DFT results

Within r2SCAN meta-GGA, an O atom (bonded to 1 In, 1 Ga and 1 Zn; to 1 In, 1 Ga and 2 Zn without the defect; 2.59 Å from the defect) at an O vacancy (charge +2; the missing O was bonded to 3 In and 1 Zn; nearest metals In at 2.2 Å, In at 2.4 Å, In at 2.8 Å, In at 3.3 Å and Zn at 3.5 Å) in low-density a-InGaZnO4 model with ρ = 5.53 g·cm⁻³ (remark: not checked against measurements; a learned potential made the glass; includes a lasting rearrangement of the glass; without the cell's charged background, about 0.2 eV higher per unit of positive charge; with the core hole its sign may differ) is found to have an initial-state O 1s binding-energy shift (relative to its element's mean in the defect-free film) of -0.05 eV and an initial-state O 1s binding-energy shift (relative to the same atom without the defect) of 0.03 eV.